Simulation summary

binary-encounter-Bethe (BEB) theory on G0W0 levels//ωB97X-D3(BJ) run on gaseous SbHMe2, name: hydridodimethylantimony (remark: not checked against measurements) finished: electron-impact TICS at 10 eV = 0.296 Å², electron-impact TICS at 12 eV = 1.05 Å², electron-impact TICS at 15 eV = 2.59 Å², electron-impact TICS at 20 eV = 5.57 Å², electron-impact TICS at 30 eV = 9.36 Å², electron-impact TICS at 50 eV = 11.8 Å²
optB88-vdW//rev-vdW-DF2 run on elementary step CH3OH* ⟶ CH2OH* + H* on a Ru(0001) surface precovered with hexafluoroacetylacetonate at 1.3 nm⁻², 1.59 nm² cell, hfac: hexafluoroacetylacetonate (remark: not checked against measurements) finished: ΔEr (each adsorbed species calculated separately) = -0.01 eV
hybrid DFT (HSE06) run on baddeleyite (ZrO2), complex of H at an interstitial site and substitutional Ta on the Zr site, charge +1, spin 1/2, about C1 symmetry, nucleus: Zr with 7 O at 2.05 to 2.28 Å, 3.43 Å from the atom with the most spin (remark: not checked against measurements; this charge is never the stable one) finished: ⁹¹Zr quadrupole coupling constant CQ = -25.4 MHz, asymmetry of the EFG tensor = 0.11
CCSD(T)//ωB97X-D3(BJ) run on gas-phase dissociation ScCl2(OtBu) → ScCl(OtBu) + Cl (remark: not checked against measurements) finished: bond dissociation energy D_0 = 5.32 eV
DFT (r2SCAN) run on amorphous In-Zn oxide (In:Zn = 2:1), O atom (bonded to 1 In and 2 Zn; 3.65 Å from the defect) at an O vacancy with one H 3.8 Å away (charge -1; as H on metal; the missing O was bonded to 3 In and 1 Zn; the metals nearest to the vacant site are Zn at 1.8 Å, In at 1.8 Å, In at 2.2 Å, Zn at 2.9 Å and In at 3.2 Å) (remark: such values missed their lab check; a learned potential made the glass; it may ionize in a larger cell; metals trap two of the electrons, and in HSE06 such forms are almost never as stable as charge +1) finished: electric quadrupole coupling constant C_Q of the O-17 nucleus = 3.83 MHz, asymmetry ηQ of the quadrupole coupling tensor = 0.73
LAK with a full core hole on r2SCAN geometries run on amorphous In-Ga-Zn oxide (In:Ga:Zn = 1:1:4), O atom (neighbours Ga at 1.90 Å (which has 4 O), Zn at 2.03 Å (4 O), Zn at 2.14 Å (4 O), In at 2.17 Å (4 O)), defect-free, quenched sample 6, 1 eV broadening, energy scale calibrated to ZnO's measured peak (remark: such values missed their lab check; a learned potential made the glass) finished: oxygen K-edge photoabsorption onset (defined by σ reaching 0.25 Mb) = 531.93 eV, center of mass of the O K-edge XAS spectrum between 528 and 548 eV = 538.38 eV, photon energy of the 1st of 3 absorption maxima at the oxygen K edge = 535.0 eV, O K-edge XAS peak position (peak 2 of 3) = 537.6 eV, photon energy at the 3rd of 3 O K-edge absorption maxima = 544.4 eV
HISS run on Sn on Ga's site near the interface of amorphous Al2O3 on amorphous InGa3Zn2O8, 1.1 Å into the amorphous InGa3Zn2O8 from interface 1, at a site bonded to 4 O, Fermi level at the VBM of amorphous InGa3Zn2O8, against grey Sn and α-Ga (remark: one site in one model; a hybrid's energy for a metal is a doubtful reference; not checked against measurements) finished: ΔEf, charge state +1 = -1.92 eV
r2SCAN+rVV10 run on hydrogenated amorphous silicon carbide (SiC:H) with 42% H (modelled as Si40C44H60), reaction Si-C + HBr → Si-Br + H-C of one molecule with one Si-C bond, at one 1.9 Å bond picked for a low transition state, with the attacked Si bonded to 4 C, and the leaving C to 4 Si at angles of 84°, 104° and 136° to the bond (remark: not checked against measurements; the glass is a bond-switching model; the molecule is no longer intact at the start) finished: energy of the pre-reaction complex relative to the gas-phase molecule and the bare glass = -0.05 eV
r2SCAN on HSE06 geometries run on beta-Ga2O3 in C2/m, #12, complex of substitutional Ge on the Ga site and substitutional Ca on the Ga site, charge +1, spin 1/2, on the Ga site with 4 O at a mean 1.84 Å and the Ga site with 6 O at a mean 2.00 Å, about C1 symmetry, nucleus: Ga with 6 O at 1.94 to 2.09 Å, 4.4 Å from the atom with the most spin (remark: the isotropic part lacks core polarization; in a test radical the isotropic part was over 25% off the all-electron value) finished: A_iso(⁶⁹Ga) = -13.4 MHz, ⁶⁹Ga anisotropic hyperfine parameter b (A∥ = a + 2b) = 0.79 MHz
r2SCAN on r2SCAN+rVV10 geometries run on hydroxylated α-Al2O3(0001), with 15.3 bridging OH per nm², C atom (in a molecule with no bond to the surface; bonded to H, 2 C and Ru; one of 8 alike) of intact adsorbed Ru(EtCp)2, coverage 0.73 per nm² finished: C Bader charge (ground state) = -0.14 e, atoms-in-molecules (AIM) charge on C with the core vacancy present and its charge counted = -1.22 e, extra electrons in the adsorbate's Bader volumes with the core hole relative to the ground state (overestimate of charge transfer) = 0.06, max–min spread in initial-state C 1s chemical shifts among like atoms = 0.30 eV
r2SCAN+rVV10 on rev-vdW-DF2 geometries run on bare Al(111), ordered monolayer of the phosphonic acid C6H2F5O3P (R-PO(OH)2 → RPO3H* + ½ H2, R = pentafluorophenyl), 3.63 molecules per nm², 2 per cell (remark: not checked against measurements) finished: Φ_bare = 4.16 eV
HISS run on interstitial Cu atom in the vicinity of the a-Al2O3/a-InGaZnO4 interface, distance to interface 1 = 1.2 Å, in a-InGaZnO4, CN(O) = 4 at q = +3, CN(O) = 3 at q = +1 (remark: one site in one model) finished: +2/+1 CTL referenced to the VBM of amorphous InGaZnO4 = 2.44 eV
hybrid DFT (HSE06) run on HfZrO4 in Pc, #7, complex of substitutional Mg on the Hf site and substitutional C on the O site, polar orthorhombic phase, Hf and Zr in alternate (001) planes, charge -1, spin 1/2, on the O site with 2 Hf and 1 Zr at a mean 2.11 Å, about C1 symmetry, nucleus: O with 2 Zr at 2.10 to 2.21 Å, 1 Mg at 2.17 Å and 1 Hf at 2.18 Å, 2.75 Å from the atom with the most spin finished: p-orbital spin population in the atom's PAW sphere = 0.027 electrons
hybrid DFT (HSE06) run on wurtzite GaN in P63mc, interstitial W, charge +1, spin 1/2, about Cs symmetry, nucleus: W with 3 N at 1.81 to 2.16 Å and 4 Ga at 2.34 to 2.71 Å, part of the defect and with the most spin (remark: transition-metal guests' couplings missed their lab check; the orbital term is left out, and may be large; the isotropic part lacks core polarization; in a test radical the isotropic part was over 25% off the all-electron value) finished: anisotropic ¹⁸³W hyperfine coupling constant b (A∥ = a + 2b) = 11.0 MHz
RPBE on r2SCAN+rVV10 geometries run on T-phase (P4mm) KNbO3 (001) layer between two grounded Pt (001) contacts, abrupt interfaces, fcc Pt strained to match a single-domain film of 16 cation planes, NbO2-terminated below and KO-terminated above, Pup state formed spontaneously from P_down (remark: the same calculation in HSE06 missed its lab check; a band edge is near the Fermi level in r2SCAN+rVV10, so carriers may spill into the film) finished: conduction-band offset from the electrode Fermi level (P away from the interface) = -0.04 eV, conduction-band offset from the electrode Fermi level (P toward the interface) = -0.01 eV, EF − EV at the interface that the polarisation points away from = 1.69 eV, depth of the valence-band maximum below the electrode Fermi level (P toward the interface) = 1.65 eV
r2SCAN molecular dynamics run on a-Si2N2O bearing 1.7 NH2, 3.4 OH and 3.4 NH per nm², recoil ejection of H from the surface, outward normal impulse on the hydrogen atom, bound to 1 surface oxygen atom and recessed 1.06 Å from the highest atom, recoil energy 7.368 eV, one trajectory in a 1.18 nm² cell at 0 K (remark: a learned potential made the glass) finished: force pulling the H atom back toward the surface at 1.45 fs = 3.05 eV/Å, force pulling the H atom back toward the surface at 3.05 fs = 5.61 eV/Å, force pulling the H atom back toward the surface at 5.04 fs = 5.28 eV/Å, force pulling the H atom back toward the surface at 9.26 fs = 1.35 eV/Å, force pulling the H atom back toward the surface at 21.58 fs = 0.03 eV/Å